crystal	symmetry	functional	MLIP-relaxed volume (no DFT relaxation) [Å³/atom]	MLIP formation energy (MLIP-relaxed structure, no DFT relaxation) [eV atom⁻¹]	ΔE_MLIP vs. competing phases (MLIP-relaxed, not DFT-relaxed) [meV per atom]
monoclinic RbFeSO5	P21, no. 4	a learned potential, on a structure that the potential relaxed and DFT didn't	16.69	-1.834	63